Calculated properties

We ran PBEsol on cubic tungsten triselenide (space group Im-3) (-1% biaxial strain in the (001) plane) and found that its average volume per atom is 21.3 Å3/atom.
When hexagonal iron monoboride (space group P-6m2) is calculated with PBEsol+DMFT, the largest persistent d-electron local moment in the paramagnet is 0.189 μB, the highest instantaneous on-site magnetic moment of the d electrons is 1.639 μB and the ratio of the quasiparticle effective mass to the band mass is 1.384.
When trigonal KCdSbCl6 (space group P312) (-2% biaxial strain in the (0001) plane) is calculated with PBEsol, the energy difference ΔE with respect to the unstrained lattice is 2.374 meV atom⁻¹ and the mean in-plane stress (negative in compression) is -0.610 GPa.
When tetragonal LuSi2NbO8 (space group I-4m2) is calculated with PET-OMAD-S (machine-learned potential), the G_VRH is 92.49 GPa, the E_VRH is 241.9 GPa, the C11 is 375.0 GPa, the C12 is 76.65 GPa, the C13 is 138.6 GPa and the C33 is 451.6 GPa.